First-principles data

[DFT-r2SCAN] Zr2PbO2 (I4/mmm), neutral zirconium-on-lead antisite defect, 25-atom supercell (remark: doubtful: the average over energy may be far from the value at the Fermi level itself, and can even change the other way): mean density of states in a window of roughly ±0.4 eV centred on EF = 0.457 states/eV per atom
[DFT (LDA)] SrRuRhP2 (I-4m2), K substituting for Sr, 1 in 5 (remark: doubtful: it includes the strain energy of another functional's geometry): substitutional energy = 1.46 eV
[DFT-HSE06] K8BC7 (P2), large pair separation: computed largest Eg near the Fermi energy = 1.796 eV, computed energy separation between the highest filled and lowest empty states = 1.796 eV, total spin moment ms of the cell = 2 Bohr magnetons, maximum local spin moment = 0.173 Bohr magnetons, pair interaction energy E_int (negative values indicate attraction) = 0.008 eV
[DFT-HSE06] CsInBiH (P3m1), (11-20) surface, 4.8 Å film: computed Eg = 1.70 eV